DFT results

When a surface Rh atom (bonded to H and 9 Rh, and to Si of the adsorbate; 0.1 Å above the adsorbate-free surface's top heavy atom; one of 3 alike) beside reacted SiH3(NMe2) (split into C2H6NSi (on Rh) and 3 × H (on Rh)) on clean Rh(111) (surface coverage 1.01 nm⁻²) is calculated with RPBE ΔSCF on r2SCAN+rVV10 geometries (remark: its lab check passed, but had no case like this; other products may be lower), the Rh 3d5/2 BE (vs. E_F, one-point calibration to experiment) is 307.03 eV and the Rh 3d5/2 BE shift from the substrate signal is -0.19 eV.